crystal; symmetry; case; theory; result
scheelite-type sodium perrhenate; -; -; r2SCAN; "maximum zone-center phonon frequency without the nonanalytic correction 991 cm^-1; position of the strongest Raman peak between 700 and 1400 cm⁻¹ 985 cm^-1; Raman scattering efficiency of the strongest peak in the 700–1400 cm⁻¹ range 292.0 10⁻⁹ per cm and steradian; total Raman dS/dΩ (non-LO modes, 700–1400 cm⁻¹) 368.4 10⁻⁹ per cm and steradian; area of the dominant Raman band in the 700–1400 cm⁻¹ window normalised to the whole-spectrum area 37 %"
NaLi(BF4)2; Pmma; window: 50 260; r2SCAN; maximum zone-center phonon frequency without the nonanalytic correction 1167 cm^-1
thallium hexafluoroantimonate; R-3, rhombohedral; -; r²SCAN+rVV10; "maximum zone-center phonon frequency without the nonanalytic correction 631 cm^-1; Raman scattering efficiency of the strongest peak in the 120–400 cm⁻¹ range 26.3 10⁻⁹ per cm and steradian; total Raman dS/dΩ (non-LO modes, 120–400 cm⁻¹) 48.9 10⁻⁹ per cm and steradian; area of the dominant Raman band in the 120–400 cm⁻¹ window normalised to the whole-spectrum area 10 %"
Cs₂PtCl₃F₃; R3m, rhombohedral; -; r²SCAN+rVV10; "maximum zone-center phonon frequency without the nonanalytic correction 533 cm^-1; ν (strongest IR line) 525 cm^-1; IR intensity ratio I_max/ΣI 42 %; IR intensity of the strongest mode 337 km/mol per formula unit; total IR intensity per unit volume 3.48 km/mol per Å³"